According to PET-OMAD-S (machine-learned potential), InB2N3 (No. 8) has a volume per atom of 11 Å^3/atom.

At the EAM (force field) level, W3Ni2Al4 (No. 21) (P = 5 GPa) shows a volume per atom of 15 Å^3/atom.

At the vdW-DF-cx level, HfWSe2Te2 (P3m1) shows a density of states within about 0.2 eV of the Fermi energy of 0.300 states/eV per atom.

At the DFT (PBE) level, ZnPtAs2 (No. 160) shows a crystallographic density Dx of 7.527 g/cm³, an average distance from each atom to its closest neighbor of 2.427 angstrom, a unit cell dimension a of 4.084 angstrom, a lattice constant c of 18.80 angstrom and a mean distance between the zinc site and the 4 closest atoms of 2.476 angstrom.

According to PET-OMAD-S (machine-learned potential), potassium metaantimonate (No. 62) (biaxially strained by +2.4% in the (100) plane) (remark: doubtful) has a strain energy per atom of 13.35 meV per atom and an average in-plane stress (tensile positive) of 6.635 GPa.

According to PET-OMat-S (machine-learned potential), TaVN2 (No. 38) (+1.6% (001) biaxial strain, out-of-plane dimension fixed) has a strain energy per atom of 12.59 meV per atom and an average in-plane stress (tensile positive) of 12.35 GPa.

At the DFT (PBE) level, Li2TaNbO6 (No. 146) (P = 10 GPa) (remark: doubtful) shows an average electron effective mass of 3.41 mₑ.

At the PET-OMAD-S (machine-learned potential) level, TaNbCN (P3m1) shows a GH of 55.03 GPa, a modulus of elasticity (Hill average) of 153.1 GPa, a C11 of 311.3 GPa, a C12 of 189.5 GPa, a C13 of 195.3 GPa and a C33 of 335.5 GPa.